First-principles data

otherwise H-covered Si(001)-2×1 with unrebonded SB steps, reaction Si2H5* + H* → SiH2* + SiH4(g) (elimination from an adsorbed fragment; the group's SiH3 leaves with the other site's H) at two neighbouring atoms of a step's edge (Si-Si2H5 and Si-H), 4.73 nm² cell by transition-state theory on HSE06-D3(BJ)//r2SCAN+rVV10 with a ωB97M-V cluster correction (remark: not checked against measurements) → log10 of the rate coefficient for crossing the barrier, in s⁻¹, at 400 °C -7.7, log10 of the rate coefficient for crossing the barrier, in s⁻¹, at 600 °C -2.9, log10 of the rate coefficient for crossing the barrier, in s⁻¹, at 800 °C 0.1, log10 of the rate coefficient for crossing the barrier, in s⁻¹, at 1000 °C 2.2
otherwise clean Si(001)-2×1, reaction H* + H* → H2(g) (recombinative desorption) at facing atoms of two dimer rows (Si-H and Ge-H), 2.36 nm² cell by transition-state theory on r2SCAN+rVV10 (remark: this method missed its lab check on barriers; a bare dimer is flat rather than buckled in some state; a spin crossing wasn't calculated; a state with two lone dangling bonds may have a lower, spin-polarized form) → log10 of the rate coefficient for crossing the barrier, in s⁻¹, at 400 °C -2.6, log10 of the rate coefficient for crossing the barrier, in s⁻¹, at 600 °C 1.1, log10 of the rate coefficient for crossing the barrier, in s⁻¹, at 800 °C 3.4, log10 of the rate coefficient for crossing the barrier, in s⁻¹, at 1000 °C 5.0
α-cristobalite SiO2(101) with 4.9 single silanols per nm², reaction O-SiH2(NHtBu)* + H2O + H2O → O-SiH2(OH)* + tBuNH2 + H2O (co-reactant's ligand exchange; following O-H* + SiH2(NHtBu)2 → O-SiH2(NHtBu)* + tBuNH2; the grafted Si is bonded to one O of the surface), 1.63 nm² cell by transition-state theory on RPBE//r2SCAN+rVV10 (remark: r2SCAN+rVV10 missed its lab check on barriers; a higher saddle may lie on the way; a lower path may exist; the products lie above the transition state) → log k (base 10, s⁻¹) referenced to the adsorbed state, T = 100 °C 0.4, log k (base 10, s⁻¹) referenced to the adsorbed state, T = 200 °C 2.7, log k (base 10, s⁻¹) referenced to the adsorbed state, T = 300 °C 4.1, log k (base 10, s⁻¹) referenced to the adsorbed state, T = 400 °C 5.2